Compound	System	Theory	Remark	⟨d⟩ of the stretching bonds [Å]
a-SiO$_{2}$ with 4.1 surface OH sites per nm²	band of the Si-O stretch of O bonded to Ru and Si (the higher in wavenumber of 2 such; one mode per cell) at the reacting site after the step O-H* + O-Ru(EtCp)* → (O)2Ru* + EtCpH (earlier: Ru(EtCp)(dmpd) binds at O-H and loses dmpd as Hdmpd; dmpd = 2,4-dimethylpentadienyl), 1.5 nm² cell	PBEsol	one small patch, and a learned potential made the glass; the product may have lower forms	1.613